{"compound": "Fd-3m PrPt2(111) on P4mm PbTiO3(100)", "method": "r²SCAN+rVV10 with HSE06 band edges", "remark": "this method failed a lab check: a barrier's change between two metals on one substrate; 4f levels left out", "Schottky barrier height for electrons [eV]": 0.245, "Schottky barrier height for holes [eV]": 2.61}
{"compound": "Fm-3m Ag(100) on P4/nmm AgLaOS(102)", "method": "r²SCAN+rVV10 with HSE06 band edges", "remark": "this method failed a lab check: a barrier's change between two metals on one substrate", "Schottky barrier height for electrons [eV]": 1.13, "Schottky barrier height for holes [eV]": 1.26}
{"compound": "P63/mmc Mg(0001) on Pnma MgB4(001)", "method": "r²SCAN+rVV10 with HSE06 band edges", "remark": "this method failed a lab check: a barrier's change between two metals on one substrate", "Schottky barrier height for electrons [eV]": 0.795, "Schottky barrier height for holes [eV]": -0.121}
{"compound": "Pd(001) on In2O3(110) (bixbyite structure)", "method": "r²SCAN+rVV10 with HSE06 band edges", "Schottky barrier height for electrons [eV]": 0.274}
{"compound": "fcc Au(111)/hexagonal CuI(0001)A interface", "method": "r²SCAN+rVV10 with HSE06 band edges", "remark": "this method failed a lab check: a barrier's change between two metals on one substrate", "Schottky barrier height for electrons [eV]": 1.96, "Schottky barrier height for holes [eV]": 0.637}
{"compound": "monolayer ZrNCl on Ta2Se", "method": "r²SCAN+rVV10 with HSE06 band edges", "remark": "this method failed a lab check: a barrier's change between two contacts, against spectra", "Schottky barrier height for electrons [eV]": 0.188, "Schottky barrier height for holes [eV]": 2.69}
{"compound": "PdTe₂–MoTe₂ monolayer interface", "method": "r²SCAN+rVV10 with HSE06 band edges", "remark": "this method failed a lab check: a barrier's change between two contacts, against spectra", "Schottky barrier height for electrons [eV]": 0.833, "Schottky barrier height for holes [eV]": 0.542}
{"compound": "hexagonal Hf₂S(0001)/cubic Mg₂Ge(111) interface", "method": "r²SCAN+rVV10 with HSE06 band edges", "remark": "this method failed a lab check: a barrier's change between two metals on one substrate", "Schottky barrier height for electrons [eV]": -0.0969, "Schottky barrier height for holes [eV]": 0.518}
{"compound": "MoSi₂(110)–GaS monolayer interface", "method": "r²SCAN+rVV10 with HSE06 band edges", "remark": "this method failed a lab check: a barrier's change between two contacts, against spectra", "Schottky barrier height for electrons [eV]": 0.572, "Schottky barrier height for holes [eV]": 2.70}
{"compound": "VN(100)–HfSe₂ monolayer interface", "method": "r²SCAN+rVV10 with HSE06 band edges", "remark": "this method failed a lab check: a barrier's change between two contacts, against spectra", "Schottky barrier height for electrons [eV]": 0.219, "Schottky barrier height for holes [eV]": 0.917}
{"compound": "R-3 Mo3Te4(10-11) on C2/c NdNbO4(110)", "method": "r²SCAN+rVV10 with HSE06 band edges", "remark": "this method failed a lab check: a barrier's change between two metals on one substrate; 4f levels left out", "Schottky barrier height for electrons [eV]": 3.29, "Schottky barrier height for holes [eV]": 1.89}
{"compound": "rhombohedral Zr₃O(0001)/orthorhombic InGaN₂(010) [wurtzite (10-10)] interface", "method": "r²SCAN+rVV10 with HSE06 band edges", "remark": "this method failed a lab check: a barrier's change between two metals on one substrate", "Schottky barrier height for electrons [eV]": 0.0967, "Schottky barrier height for holes [eV]": 1.50}
{"compound": "cubic ScPt₃(110)/cubic CoCr₂O₄(110) interface, lattice match 2", "method": "r²SCAN+rVV10 with HSE06 band edges", "remark": "this method failed a lab check: a barrier's change between two metals on one substrate", "Schottky barrier height for electrons [eV]": 1.98, "Schottky barrier height for holes [eV]": 1.87}
{"compound": "Fm-3m Pd(100) on I4mm BaSrTi2O6(100) [perovskite (110)], fit 3", "method": "r²SCAN+rVV10 with HSE06 band edges", "remark": "this method failed a lab check: a barrier's change between two metals on one substrate", "Schottky barrier height for electrons [eV]": 0.377, "Schottky barrier height for holes [eV]": 2.93}
{"compound": "cubic TaIr₃(110)/orthorhombic HfGeTe₄(010) interface", "method": "r²SCAN+rVV10 with HSE06 band edges", "remark": "this method failed a lab check: a barrier's change between two metals on one substrate", "Schottky barrier height for electrons [eV]": 0.330, "Schottky barrier height for holes [eV]": 0.322}
{"compound": "α-Ta(100)/hexagonal CuI(112̄0) interface, lattice match 2", "method": "r²SCAN+rVV10 with HSE06 band edges", "remark": "this method failed a lab check: a barrier's change between two metals on one substrate", "Schottky barrier height for electrons [eV]": 1.31, "Schottky barrier height for holes [eV]": 1.28}
{"compound": "P63/mmc Hf(10-11) on I41/amd YPO4(110)", "method": "r²SCAN+rVV10 with HSE06 band edges", "remark": "this method failed a lab check: a barrier's change between two metals on one substrate", "Schottky barrier height for electrons [eV]": 2.42, "Schottky barrier height for holes [eV]": 5.45}
{"compound": "Zr₅Si₃/InGaAs₂(110) metal-semiconductor junction", "method": "r²SCAN with HSE06 band edges", "remark": "this method failed a lab check: a barrier's change between two contacts on one III–V crystal; this method failed a lab check: a barrier's change between two nitrides or other such compounds on Si or Ge", "Schottky barrier height for electrons [eV]": -0.383, "Schottky barrier height for holes [eV]": 0.902}
{"compound": "interface between Ru(0001) and CaO(110) (rock salt type)", "method": "r²SCAN+rVV10 with HSE06 band edges", "Schottky barrier height for electrons [eV]": 2.30}
{"compound": "Pm-3n Nb3Au(100) on P21/c Bi2O3(010)", "method": "r²SCAN+rVV10 with HSE06 band edges", "remark": "this method failed a lab check: a barrier's change between two metals on one substrate", "Schottky barrier height for electrons [eV]": 0.850, "Schottky barrier height for holes [eV]": 2.21}
{"compound": "La/ZnS(001) metal-semiconductor junction", "method": "r²SCAN with HSE06 band edges", "remark": "this method failed a lab check: a barrier's change between two contacts on one III–V crystal; this method failed a lab check: a barrier's change between two nitrides or other such compounds on Si or Ge", "Schottky barrier height for electrons [eV]": 0.692, "Schottky barrier height for holes [eV]": 2.67}
{"compound": "face-centered cubic Ag(111)/orthorhombic Ag₂SeO₄(001) interface", "method": "r²SCAN+rVV10 with HSE06 band edges", "remark": "this method failed a lab check: a barrier's change between two metals on one substrate", "Schottky barrier height for electrons [eV]": 0.523, "Schottky barrier height for holes [eV]": 1.51}
{"compound": "B2 HoMg(110)/rhombohedral Cs₂O(0001) interface", "method": "r²SCAN+rVV10 with HSE06 band edges", "remark": "this method failed a lab check: a barrier's change between two metals on one substrate; 4f levels left out", "Schottky barrier height for electrons [eV]": 1.65, "Schottky barrier height for holes [eV]": 0.619}
{"compound": "Ru₂Si/CdZnTe₂(110) metal-semiconductor junction", "method": "r²SCAN with HSE06 band edges", "remark": "this method failed a lab check: a barrier's change between two contacts on one III–V crystal; this method failed a lab check: a barrier's change between two nitrides or other such compounds on Si or Ge", "Schottky barrier height for electrons [eV]": 0.592, "Schottky barrier height for holes [eV]": 0.885}
{"compound": "hexagonal NbN(101̄0)/orthorhombic KNbO₃(100) interface", "method": "r²SCAN+rVV10 with HSE06 band edges", "remark": "this method failed a lab check: a barrier's change between two metals on one substrate", "Schottky barrier height for electrons [eV]": -0.0419, "Schottky barrier height for holes [eV]": 3.33}
{"compound": "C2 Ni5Ge3(100) on F-43m GaN(100)", "method": "r²SCAN+rVV10 with HSE06 band edges", "remark": "this method failed a lab check: a barrier's change between two metals on one substrate", "Schottky barrier height for electrons [eV]": 1.00, "Schottky barrier height for holes [eV]": 2.00}
{"compound": "cubic Ca(111)/orthorhombic AgCuS(100) interface", "method": "r²SCAN+rVV10 with HSE06 band edges", "remark": "this method failed a lab check: a barrier's change between two metals on one substrate", "Schottky barrier height for electrons [eV]": 0.690, "Schottky barrier height for holes [eV]": 0.439}
{"compound": "Au(111)–MoS₂ monolayer interface", "method": "r²SCAN+rVV10 with HSE06 band edges", "remark": "this method failed a lab check: a barrier's change between two contacts, against spectra", "Schottky barrier height for electrons [eV]": 0.565, "Schottky barrier height for holes [eV]": 1.51}
{"compound": "cubic HfN(100)/cubic AlAs(110) interface", "method": "r²SCAN+rVV10 with HSE06 band edges", "remark": "this method failed a lab check: a barrier's change between two metals on one substrate", "Schottky barrier height for electrons [eV]": 1.22, "Schottky barrier height for holes [eV]": 0.765}
{"compound": "P63/mmc PdTe(10-10) on Pnma Ca2SiO4(100)", "method": "r²SCAN+rVV10 with HSE06 band edges", "remark": "this method failed a lab check: a barrier's change between two metals on one substrate", "Schottky barrier height for electrons [eV]": 3.91, "Schottky barrier height for holes [eV]": 2.02}
{"compound": "face-centered cubic Ag(111)/α-AlAsO₄(011̄2) interface, lattice match 3", "method": "r²SCAN+rVV10 with HSE06 band edges", "remark": "this method failed a lab check: a barrier's change between two metals on one substrate", "Schottky barrier height for electrons [eV]": 2.28, "Schottky barrier height for holes [eV]": 3.95}
{"compound": "Fm-3m Cu(110) on P21/c NdCuS2(001)", "method": "r²SCAN+rVV10 with HSE06 band edges", "remark": "this method failed a lab check: a barrier's change between two metals on one substrate; 4f levels left out", "Schottky barrier height for electrons [eV]": 0.576, "Schottky barrier height for holes [eV]": 1.49}